monoclinic BaPd2S4 [P21/m] by the RPA on a reaction (on r2SCAN's orbitals) -> energy released by reactive uptake of O2 in the random-phase approximation 4.78 eV per molecule
defect chalcopyrite mercury gallium selenide, reaction: uptake_O2 by the RPA on a reaction (on r2SCAN's orbitals) -> energy released by reactive uptake of O2 in the random-phase approximation 4.60 eV per molecule
HgP2 [P63/mmc] by the RPA on a reaction (on r2SCAN's orbitals) -> energy released by reactive uptake of O2 in the random-phase approximation 5.85 eV per molecule
triclinic SbAsS3 [P-1] by the RPA on a reaction (on r2SCAN's orbitals) -> energy released by reactive uptake of O2 in the random-phase approximation 3.82 eV per molecule